DFT results

formula; space group; theory; result
IrCo2RuSi4; Pm; MACE-MPA-0 (machine-learned potential); bulk modulus B 186 GPa
Al2PAs; P-4m2; MACE-MPA-0 (machine-learned potential); "polycrystalline shear modulus in the Voigt-Reuss-Hill approximation 40.89 GPa; modulus of elasticity (Hill average) 106.8 GPa; elastic stiffness coefficient c11 155.8 GPa; elastic stiffness coefficient c12 44.46 GPa; elastic stiffness coefficient c13 74.27 GPa; elastic stiffness coefficient c33 127.9 GPa"